{"compound": "ordered Hf0.5Zr0.5O2", "space_group": "I-4m2", "system": "using the HfTiO4 cell parameters", "method": "hybrid DFT (HSE06)", "theoretical minimum direct energy gap [eV]": 6.162}
{"compound": "rhombohedral LaAlO3", "space_group": "R-3c", "system": "biaxial ε_∥ = +3%, (0001) plane", "method": "DFT (LDA)", "lowest zone-center optical phonon frequency (negative if imaginary) [1/cm]": 83.68}